Within DFT (PBEsol), CuAlTe2 (11-20) (No. 166) (6.0 Å thick film) is found to have a work function of 4.51 eV. Within r2SCAN+D3(BJ), a neutral Sn antisite on the S site (Sn_S) (site 3 of 3) in Hf2SnS6 (No. 164) (36-atom host supercell) is found to have a calculated widest gap near the Fermi level of 0.708 eV and a calculated gap between filled and empty levels of 0.000 eV. Within DFT (PBE), a neutral vacancy on the Al sublattice (V_Al) in ordered Sc0.5Al0.5N (No. 33) (32-atom host supercell) is found to have a net spin moment of the cell of 3 μB and a largest spin moment on one atom of 0.425 μB. Zr substituting for Sc in ScTaB4 (Pmmm) (1 in 4) was studied in DFT (PBEsol), where its substitution energy equals 0.11 eV. Au3AgIn (11-20) (No. 156) (4.6 Å thick film) was studied in DFT (PBEsol) (remark: doubtful: the k-mesh, or the interpolation on it, may be too coarse), where its density of states within about 0.2 eV of the Fermi level equals 0.284 states/eV per atom. Within DFT (PBE), a neutral vacancy on the O sublattice (V_O) (next to 2 Ta) in Pb2AlTaO6 (No. 123) (30-atom host supercell) is found to have a mean outward shift of the defect site's first shell of neighbours of 0.037 Å and a largest shift of a host atom of 0.111 Å. Within PET-OMAD-S (machine-learned potential), Ru2AlGe (P4/mmm) is found to have a volume of 13.2 Å³ per atom. A sheet of Ga2TeSe (R3m) (4 layers) was studied in PBEsol+D3, where its cleavage energy equals 0.35 J/m². A neutral vacancy on the Zr sublattice (V_Zr) in ordered Zr0.5Ti0.5AlSb (No. 22) (36-atom cell, μi = μi(pure element)) was studied in MACE-MPA-0 (machine-learned potential), where its formation energy equals 2.47 eV. Within DFT (PBEsol), a neutral Ge vacancy (site 10 of 15) in Ge15Si (P3m1) (48-atom cell, Si-rich) is found to have a formation energy of 2.14 eV. Within DFT (PBE), ordered PdSi0.5Ge0.5 (010) (No. 26) (12.3 Å thick film) (remark: doubtful: it includes the strain energy of another functional's geometry) is found to have a surface energy of 1.41 J/m². Within DFT (PBEsol), Ga2InPAs2 (100) (No. 119) (6.1 Å thick film) is found to have an electron affinity of 4.89 eV. Within MACE-MPA-0 (machine-learned potential), a neutral vacancy on the O sublattice (V_O) in ordered Li3OCl0.5Br0.5 (No. 123) (30-atom cell, μi = μi(pure element)) is found to have a formation energy of 6.19 eV. The (110) surface of In2PAs (I-42d) (12.9 Å film) was studied in DFT (PBEsol), where its electron affinity equals 4.28 eV. NaPt2Se3 (No. 186) was studied in DFT (PBEsol), where its formation energy equals -0.56 eV per atom. Within DFT (PBEsol), MgHg2Te3 (100) (No. 119) (9.2 Å thick film) is found to have an ionization energy of 5.21 eV.